Calculated properties

1. CaMg2CrN4 [Pmn21, No. 31]: r2SCAN meta-GGA average volume of calcium atoms by Bader partitioning 12.8 Å3, average volume of magnesium atoms by Bader partitioning 5.4 Å3, average volume of chromium atoms by Bader partitioning 7.7 Å3, average volume of nitrogen atoms by Bader partitioning 18.3 Å3
2. HgInS [C2/m, No. 12]: r2SCAN+rVV10 occupied S 3p band centre relative to the VBM -3.17 eV